bare (111)-oriented aluminum surface, ordered monolayer of the sulfonic acid C18H38O3S (R-SO3H → RSO3* + ½ H2, R = octadecyl), 4.15 molecules per nm², 2 per cell by rev-vdW-DF2 => number of gauche bonds in the tails 0 per cell, mean number of bonds to the surface 2 per molecule, mean bond length from the molecule's O to the surface's Al 1.96 Å
H-covered diamond(111) with one H per top C site, ordered monolayer of the alkyne C10H18 (C-H* + R-C≡CH → C-CH=CHR*, R = octyl), 3.65 molecules per nm², 1 per cell by rev-vdW-DF2 => number of gauche bonds in the tails 0 per cell, mean number of bonds to the surface 1 per molecule, bond length from the molecule's C to the surface's C 1.53 Å
bare (110)-oriented tantalum surface, ordered monolayer of the thiol C11H25NS (R-SH → RS* + ½ H2, R = 11-aminoundecyl), 3.72 molecules per nm², 2 per cell by rev-vdW-DF2 => number of gauche bonds in the tails 0 per cell, mean number of bonds to the surface 4 per molecule, mean bond length from the molecule's S to the surface's Ta 2.59 Å
bare Cu(100), ordered monolayer of the alkyne C12H5F17 (R-C≡CH → RCC* + ½ H2, R = 1H,1H,2H,2H-perfluorodecyl), 2.63 molecules per nm², 1 per cell by rev-vdW-DF2 => number of gauche bonds in the tails 0 per cell, mean number of bonds to the surface 6 per molecule, mean bond length from the molecule's C to the surface's Cu 2.12 Å
bare monoclinic HfO2(001), ordered monolayer of the phosphonic acid C11H23O3P (R-PO(OH)2 → RPO3H* + H*, R = undec-10-enyl, H* on a surface anion), 3.79 molecules per nm², 1 per cell by rev-vdW-DF2 (remark: includes a rearrangement of the surface) => number of gauche bonds in the tails 0 per cell, mean number of bonds to the surface 3 per molecule, mean bond length from the molecule's O to the surface's Hf 2.28 Å
bare (111)-oriented iridium surface, ordered monolayer of the carboxylic acid C12H22O2 (R-COOH → RCOO* + ½ H2, R = undec-10-enyl), 4.49 molecules per nm², 2 per cell by rev-vdW-DF2 => number of gauche bonds in the tails 0 per cell, mean number of bonds to the surface 2 per molecule, mean bond length from the molecule's O to the surface's Ir 2.11 Å
bare MgO(100), ordered monolayer of the alcohol C4H10O (R-OH → RO* + H*, R = butyl, H* on a surface anion), 3.79 molecules per nm², 1 per cell by rev-vdW-DF2 (remark: protons moved, so the layer isn't quite the equation's product) => number of gauche bonds in the tails 0 per cell, mean number of bonds to the surface 1 per molecule, bond length from the molecule's O to the surface's Mg 2.20 Å
bare CoSi2(111), ending in a Si-Co-Si trilayer, ordered monolayer of the thiol C4H10S (R-SH → RS* + ½ H2, R = butyl), 5.47 molecules per nm², 2 per cell by rev-vdW-DF2 => number of gauche bonds in the tails 0 per cell, mean number of bonds to the surface 2 per molecule, mean bond length from the molecule's S to the surface's Si 2.23 Å, mean bond length from the molecule's S to the surface's Co 2.32 Å
adsorbate-free hexagonal-phase La₂O₃(0001), ordered monolayer of the alcohol C4H10O (R-OH → RO* + H*, R = butyl, H* on a surface anion), 3.74 molecules per nm², 2 per cell by rev-vdW-DF2 (remark: includes a rearrangement of the surface) => number of gauche bonds in the tails 0 per cell, mean number of bonds to the surface 3 per molecule, mean bond length from the molecule's O to the surface's La 2.67 Å
alpha-phase Al₂O₃ with a clean exposed (11̄02) plane, ordered monolayer of the carboxylic acid C13H26O2 (R-COOH → RCOO* + H*, R = dodecyl, H* on a surface anion), 2.74 molecules per nm², 2 per cell by rev-vdW-DF2 => number of gauche bonds in the tails 0 per cell, mean number of bonds to the surface 2 per molecule, mean bond length from the molecule's O to the surface's Al 1.90 Å
bare tetragonal SrTiO3(001), SrO-ended, ordered monolayer of the phosphonic acid C4H11O3P (R-PO(OH)2 → RPO3H* + H*, R = butyl, H* on a surface anion), 4.95 molecules per nm², 3 per cell by rev-vdW-DF2 => number of gauche bonds in the tails 0 per cell, mean number of bonds to the surface 3 per molecule, mean bond length from the molecule's O to the surface's Sr 2.63 Å
Ge(111), with one H on each top Ge atom, ordered monolayer of the alkene C6H12 (Ge-H* + R-CH=CH2 → Ge-CH2CH2R*, R = butyl), 4.81 molecules per nm², 2 per cell by rev-vdW-DF2 => number of gauche bonds in the tails 0 per cell, mean number of bonds to the surface 1 per molecule, mean bond length from the molecule's C to the surface's Ge 2.01 Å
bare Co(0001), ordered monolayer of the carboxylic acid C12H22O2 (R-COOH → RCOO* + ½ H2, R = undec-10-enyl), 5.44 molecules per nm², 2 per cell by rev-vdW-DF2 => number of gauche bonds in the tails 0 per cell, mean number of bonds to the surface 2 per molecule, mean bond length from the molecule's O to the surface's Co 1.98 Å
bare (111)-oriented platinum surface, ordered monolayer of the phosphonic acid C18H39O3P (R-PO(OH)2 → RPO3H* + ½ H2, R = octadecyl), 4.28 molecules per nm², 2 per cell by rev-vdW-DF2 => number of gauche bonds in the tails 0 per cell, mean number of bonds to the surface 2 per molecule, mean bond length from the molecule's O to the surface's Pt 2.17 Å
clean β-Mo₂N-structure W₂N(001), tetragonal phase, ordered monolayer of the carboxylic acid C5H10O2 (R-COOH → RCOO* + ½ H2, R = butyl), 5.46 molecules per nm², 1 per cell by rev-vdW-DF2 => number of gauche bonds in the tails 0 per cell, mean number of bonds to the surface 2 per molecule, mean bond length from the molecule's O to the surface's W 2.10 Å